Calculated properties

formula  symmetry  case  method  one-third of the trace of the high-frequency dielectric tensor  directionally averaged long-wavelength refractive index
Cd1 Mg1 Se3 Te1 Zn2  Cm  sheared by +2.25% between the [010] and [001] axes  r²SCAN+D3(BJ)  6.126  2.475